Computed values

ordered AlAs₀.₄Sb₀.₆ (R3m); DFT-r2SCAN; hole effective mass mh* harmonically averaged over directions 0.235 m0